Computed values

clean monoclinic HfO<sub>2</sub>(001) slab, surface Hf atom (bonded to 6 O; 0.8 Å below the adsorbate-free surface's top heavy atom) beside intact adsorbed C2H4, adsorbed at a surface density of 0.95 × 10¹⁴ per cm² / r2SCAN ΔSCF on r2SCAN+rVV10 geometries (remark: its lab check passed, but had no case like this; the surface is metastable, as it has a lower form; its calibration, in a metal, may not carry over; a bond of the surface opens; less sure for a transition metal in a compound) / core-level Hf 4f7/2 binding energy (from the vacuum level of the adsorbate-free surface, calibrated to one measured line): 22.16 eV